Simulation summary

When BaGeF<sub>6</sub> [R-3m, rhombohedral] is calculated with r2SCAN, the enthalpy of formation is -3.37 eV per atom.

We ran r2SCAN on the Cl interstitial in Sr<sub>2</sub>Fe<sub>2</sub>OSe<sub>2</sub>F<sub>2</sub> [I4/mmm, tetragonal] and found that its total magnetic moment of the cell with one extra Cl atom relative to the pristine cell is 1 μB.

When Ca<sub>7</sub>CuV<sub>8</sub>O<sub>16</sub> [C2, monoclinic] is calculated with HSE06, the theoretical band gap is 1.61 eV.

When pyrophanite (MnTiO<sub>3</sub>) is calculated with r2SCAN, the site magnetic moment (max.) is 4.05 μB, the saturation magnetization is 0.00 T and the energy gain of the FM state over the most stable alternative spin configuration is -46 meV per magnetic atom. As measured, it has an ordered moment of 4.55 μB (I, for Mn, neutron diffraction).

We ran r2SCAN on Y3C [Immm] and found that its average volume per atom is 26.1 A^3/atom.

We ran r2SCAN on a (310) slab of Zr<sub>3</sub>Zn<sub>2</sub>O [P4<sub>1</sub>32, cubic] and found that its γ<sub>surf</sub> is 1.67 J/m².

We ran HSE06 on Cu2GeSe2S [Imm2] and found that its total magnetic moment per atom is 0.00 μB/atom.

When Ti<sub>5</sub>TaC<sub>3</sub> [C2/m, monoclinic] is calculated with r2SCAN, the density ρ is 6.33 g/cm^3, the formation energy ΔE<sub>cp</sub> relative to the most competing phases is 53 meV per atom, the cohesive energy per atom is 6.73 eV per atom and the DOS at the Fermi level is 0.72 per eV per atom.

When La<sub>2</sub>MgO<sub>4</sub> [Cmce, orthorhombic] is calculated with HSE06, the total magnetic moment per atom is 0.00 μB/atom.

We ran r2SCAN+rVV10 on Sr2Pd2Sb [C2/c] and found that its modulus of elasticity in shear is 27 GPa and its elastic modulus is 71 GPa.

When CsCl-type LaAg is calculated with r2SCAN, harmonic, the min. optical phonon freq. at Γ (DFT-r2SCAN, neg. if imag.) is 96 1/cm, the ω<sub>max</sub>(Γ) (r2SCAN, no LO-TO splitting) is 96 1/cm, the r2SCAN minimum phonon frequency ω<sub>min</sub> over cell-doubling modes (< 0 if imaginary) is -15 1/cm, the frequency of the leading phonon instability in r²SCAN (negative, 0 if no mode is unstable) is -15 1/cm and the r²SCAN maximum phonon frequency ω<sub>max</sub> is 104 1/cm.

We ran r2SCAN on HoNiAl<sub>4</sub> [Cmcm, orthorhombic] and found that its root-mean-square band velocity at E<sub>F</sub> is 6.17 10⁵ m/s, its a-axis plasma energy ħω_p is 5.22 eV, its intraband plasma frequency for b-axis polarisation is 2.91 eV and its c-axis plasma energy ħω_p is 4.82 eV.